Simulation summary

Ti<sub>2</sub>Ta<sub>5</sub> (I4/mmm), -1.2% biaxial strain in the (100) plane / SG4 / mean atomic volume: 17.3 Å³/atom
Zr<sub>3</sub>VAu<sub>2</sub> (Cm) / PBEsol / electronic DOS in a window of about ±0.2 eV centered on the Fermi energy: 0.887 states/eV per atom
orthorhombic CaVO3 (Pnma), at 8 GPa / MACE-MPA-0 (machine-learned potential) / mean atomic volume: 10.8 Å³/atom
ordered ScTiP<sub>0.5</sub>Sb<sub>0.5</sub> (I4mm) / SevenNet-l3i5 (machine-learned potential) / bulk elastic modulus: 88 GPa
ordered Cd<sub>0.6</sub>Hg<sub>0.2</sub>Zn<sub>0.2</sub>S (R3m) / SevenNet-0 (machine-learned potential) / mean atomic volume: 25.2 Å³/atom
YIn<sub>2</sub>Ga<sub>6</sub> (P6/mmm) / PBEsol / electronic DOS in a window of about ±0.2 eV centered on the Fermi energy: 0.399 states/eV per atom
Mg<sub>2</sub>Nb<sub>2</sub>O<sub>7</sub> (C2/m) / WC (remark: doubtful: it includes the strain energy of another functional's geometry) / E<sub>form</sub>: -2.74 eV atom⁻¹
InNiF<sub>6</sub> (R-3), spins ferromagnetic / HSE06 / largest on-site spin moment: 0.881 μ_B
CaY<sub>2</sub>Au<sub>2</sub>AgIn<sub>3</sub> (Amm2) / HISS / calculated band gap: 0.00 eV
CuGaSi2O6 (R3), -2% biaxial strain in the (0001) plane / LDA / mean atomic volume: 8.5 Å³/atom
SrCu<sub>3</sub>O<sub>4</sub> (Pm-3n), on the lattice of CaCu3O4 / BEEF-vdW / electronic DOS in a window of about ±0.4 eV centered on the Fermi energy: 0.403 states/eV per atom
Mg5STe4 (Imm2) / PBEsol / bulk elastic modulus: 39 GPa
UPd5Al2 (I4/mmm), +2.25% biaxial strain in the (110) plane / PBEsol / cell parameter a: 4.127 Å / unit-cell parameter c: 15.01 Å / density: 10.71 g/cm³ / mean NN distance: 2.654 Å / minimum first-shell distance around Pd: 2.588 Å / longest Pd–X distance (X = first-shell neighbor): 3.228 Å
WPt<sub>5</sub> (P4/mmm) / optB86b-vdW (remark: doubtful: it includes the strain energy of another functional's geometry) / E<sub>form</sub>: -0.14 eV atom⁻¹
C<sub>4</sub>Cl<sub>3</sub>CoO<sub>4</sub>Ge (R3) / TASK / calculated band gap: 3.63 eV
TaPtGe (Pnma) / r2SCAN / Debye temperature (elastic): 198.1 K
YSn2N3 (I4/mmm) / r2SCAN / density: 7.056 g/cm³ / mean NN distance: 2.416 Å / cell parameter a: 3.416 Å / unit-cell parameter c: 14.86 Å / ⟨d⟩ from the Sn site to its 6 NNs: 2.436 Å
tetragonal bismuth oxybromide (P4/nmm), -4.5% biaxial strain in the (001) plane / rev-vdW-DF2 / median optical transition energy: 5.482 eV / strain energy: 40.96 meV/atom / half-trace of the in-plane stress tensor (compression negative): -7.034 GPa
Rb<sub>2</sub>MgCl<sub>2</sub>Br<sub>2</sub> (I4/mmm) / HSE06 / calculated band gap: 5.69 eV
Zr<sub>2</sub>N<sub>2</sub>Te (Immm) / LDA / median optical transition energy: 3.770 eV
Cu7Au2 (P-31m) / PBEsol / E<sub>form</sub>: 0.02 eV atom⁻¹
Nb<sub>4</sub>ZnSnC<sub>2</sub> (P-6m2) / SCAN / electronic DOS in a window of about ±0.2 eV centered on the Fermi energy: 0.501 states/eV per atom
fcc silver / r2SCAN+D3(BJ) / electronic DOS in a window of about ±0.2 eV centered on the Fermi energy: 0.258 states/eV per atom / ⟨v<sub>F</sub>⟩: 14.71 10⁵ m/s
LiAuH<sub>2</sub> (R-3m) / r2SCAN+D3(BJ) / harmonic mean of the directional hole effective masses: 0.146 m_e